First-principles data

Task: estimate the RPBE//rev-vdW-DF2 result for CH3OH* → CH3* + OH* over Mo(110) precovered with acetylacetonate at 2.3 nm⁻² (1.75 nm² cell, acac: acetylacetonate) (remark: the layer rearranges into a lower form than its reference; the layer has a lower arrangement that the search missed; the barrier may be too low, as DFT didn't follow the whole path).
Answer: reverse reaction barrier with respect to separately adsorbed products 2.58 eV

Q: What does ωB97X-D3(BJ) give for the gas-phase ligand exchange MoH2(EtCp)2 + SiH3N(CH3)2 → MoH(N(CH3)2)(EtCp)2 + SiH4?
A: The ΔSr(T = 298 K, P = 1 bar) is -56.4 J/(mol K) and the ΔZPVE from reactants to products is -3.5 kJ/mol.